Calculated properties

A surface O atom (bonded to 3 Zn, and to In of the adsorbate; level with the adsorbate-free surface's top heavy atom) beside the adsorbed product of the step O-H* + InCp → O-In* + CpH on hydroxylated (0001) surface of wurtzite ZnO with 5.6 bridging OH groups per nm² (adsorbed at a surface density of 0.92 × 10¹⁴ per cm²) was studied in r2SCAN ΔSCF on r2SCAN+rVV10 geometries (remark: its lab check passed, but had no case like this; the slab has an unscreened polarization field; the product may have lower forms), where its O 1s XPS shift due to final-state effects, measured from the substrate's own peak equals -0.37 eV.